TaNi7 (Fm-3m, cubic), neutral antisite Ni on the Ta sublattice (Ni_Ta), Ta-rich limit, 32-atom supercell
functional: DFT (r2SCAN)
energy of formation: 1.13 eV

NbAuAl (P-6m2, hexagonal), Ge atom occupying an Al lattice site (Ge_Al), substitution level 1/12
functional: v2-sregTM
average DOS within approximately ±0.4 eV of the Fermi level: 0.634 states/eV per atom

Mg3HfIn4 (C2/m, monoclinic), Sn atom occupying an In lattice site (Sn_In), substitution level 1/16
functional: DFT (r2SCAN)
substitution energy E_sub: 0.12 eV

L21 UNi2In(110), 9.0 Å thick film
functional: DFT-PBEsol
average DOS within approximately ±0.2 eV of the Fermi level: 1.858 states/eV per atom
spin polarisation of the electronic states near the Fermi level: 57.45 %
max. atomic spin moment m_s: 1.915 Bohr magnetons

MnCoSn4(100) (I422, tetragonal), 12.9 Å thick film
functional: DFT (LDA)
magnetic moment: 0.47 μ_B/atom

BaVF6(11-20) (R-3m, rhombohedral), 11.1 Å thick film
functional: DFT-PBEsol
max. atomic spin moment m_s: 0.949 Bohr magnetons

Sc3Ta2NbC6 (C2/m), (010) surface, 9.5 Å film
functional: DFT-PBEsol
average DOS within approximately ±0.2 eV of the Fermi level: 0.282 states/eV per atom

B4As3P (P-43m)
functional: hybrid DFT (HSE06)
mean atomic volume: 13.0 Å³/atom

RuSbAs(010) (P21/c, monoclinic), 12.8 Å thick film
functional: DFT (LDA)
E_vac − E_CBM: 4.94 eV

Hf2NiSi2 (C2/m, monoclinic), neutral interstitial H (H_i), 30 atoms per supercell
functional: r²SCAN+rVV10
remark: doubtful: the average over energy may be far from the value at the Fermi level itself, and can even change the other way
average DOS within approximately ±0.4 eV of the Fermi level: 0.448 states/eV per atom

L21 HfNi2Sn
functional: hybrid DFT (HSE06)
computed band-gap energy: 0.00 eV
measured: band gap = 0 eV (Heusler, a metal, no gap)

LuAgTe2(100) (P-421m, tetragonal), 13.7 Å thick film
functional: hybrid DFT (HSE06)
surface formation energy: 0.40 J m⁻²